First-principles data

r2SCAN run on CaTi2VSb4 in #69 finished: maximum on-site magnetic moment = 0.86 Bohr magnetons, magnetic polarization J = 0.00 T, magnitude of the spin polarization at the Fermi level = 0.00 %, energy of the lowest non-ferromagnetic order relative to the ferromagnetic state = -5 meV per magnetic atom